Computed values

crystal  symmetry  case  functional  result
TaMnGaC  P-6m2  -  DFT (PBEsol)  density 10.60 g/cm³; mean distance to the nearest neighbour 2.186 Å; lattice constant a 3.026 Å; lattice constant c 12.55 Å; mean distance from the Ta site to its 3 nearest neighbours 2.190 Å
ordered SnS$_{0.5}$Se$_{0.125}$Te$_{0.375}$  C2/m  +2% uniaxial strain along [001]  hybrid DFT (HSE06)  theoretical band gap 0.00 eV